DFT results

AuIn5S4Se4 [No. 111] by SevenNet-0 (machine-learned potential) (remark: without LO-TO splitting) → highest Γ-point phonon frequency 266 1/cm
TaMn2Ga [No. 123] by DFT-LDA (remark: without LO-TO splitting) → highest Γ-point phonon frequency 295 1/cm